Calculated properties

## Pd-Ag-Bi compound Pd2AgBi (space group Fm-3m)
r2SCAN results
states at the Fermi level per eV per atom of its element (Pd 4d): 0.26
states at the Fermi level per eV per atom of its element (Ag 4d): 0.051
states at the Fermi level per eV per atom of its element (Bi 6s): 0.047
states at the Fermi level per eV per atom of its element (Bi 6p): 0.48

## lithium silver uranium sulfide (LiAg2US4) (space group P2/m)
r2SCAN results
electron mass (at 17° from a): 2.9 m_e
electron mass (at 17° from the normal to the ab plane): 4.8 m_e
electron mass (along b): 11 m_e

## Ca2Ru2Ga (space group Immm)
r2SCAN results
plasma frequency: 4.70 eV
rms Fermi velocity: 6.68 ×10⁵ m/s
resistivity times mean free path: 15.9 ×10⁻¹⁶ Ω m²
lowest plasma frequency: 2.00 eV
highest plasma frequency: 6.06 eV
resistivity times mean free path along best axis: 9.92 ×10⁻¹⁶ Ω m²

## hafnium zirconium nitride (Hf4Zr3N8) (space group C2/m)
r2SCAN results
energy of formation: -1.9 eV per atom

## La-Co compound LaCo2 (space group P6/mmm)
r2SCAN results
plasma frequency: 2.20 eV
rms Fermi velocity: 3.70 ×10⁵ m/s
resistivity times mean free path: 38.7 ×10⁻¹⁶ Ω m²
lowest plasma frequency: 1.19 eV
highest plasma frequency: 2.56 eV
resistivity times mean free path along best axis: 29.4 ×10⁻¹⁶ Ω m²

## YMg9Zn2 (space group I41/amd)
r2SCAN results
nearest neighbours (Mg–Zn): 2.83 Å
nearest neighbours (Mg–Mg): 2.88 Å
nearest neighbours (Y–Mg): 3.58 Å

## SrCuSi2 (space group Pnma)
r2SCAN results
resistivity times mean free path along worst axis: 50.9 ×10⁻¹⁶ Ω m²

## Y-Pd-In-Sn compound Y3Pd3In2Sn (space group Amm2)
r2SCAN results
plasma frequency: 3.57 eV
rms Fermi velocity: 4.54 ×10⁵ m/s
resistivity times mean free path: 19.4 ×10⁻¹⁶ Ω m²
lowest plasma frequency: 2.54 eV
highest plasma frequency: 4.86 eV
resistivity times mean free path along best axis: 11.0 ×10⁻¹⁶ Ω m²